| Compound | Space group | Case | Theory | Remark | Result |
|---|---|---|---|---|---|
| InN | - | Cu at an interstitial site (Cuᵢ) | r²SCAN | - | net atomic charge of Cu from Bader analysis, defect charge state +1 0.42 e |
| tetragonal BaTiO3 | P4mm | interstitial Cu | r²SCAN | the perfect host is probably unstable at 0 K | net atomic charge of Cu from Bader analysis, defect charge state +3 1.19 e; net atomic charge of Cu from Bader analysis, defect charge state +2 1.04 e; net atomic charge of Cu from Bader analysis, defect charge state +1 0.70 e |
| CuCl(110) | - | top Cu atom (originally bonded to 3 Cl) carrying 1 CNCH3, 1.60 nm² slab cell | r2SCAN+rVV10 | the whole slab distorted, so it may not be the real surface | net Bader charge on the Cu atom 0.70 e; total ligand charge by Bader partitioning 0.02 e; outward shift of the Cu atom 0.80 Å; shortest Cu–surface bond length 2.35 Å; remaining back-bond count of the Cu atom to the surface 3 |
| CuCl2(001) | - | top Cu atom (originally bonded to 4 Cl) carrying 1 PMe3, 1.67 nm² cell | r2SCAN+rVV10 | a lower magnetic state may exist; a state may be metastable | net Bader charge on the Cu atom 0.84 e; total ligand charge by Bader partitioning 0.47 e; outward shift of the Cu atom 1.46 Å; shortest Cu–surface bond length 2.30 Å; remaining back-bond count of the Cu atom to the surface 4 |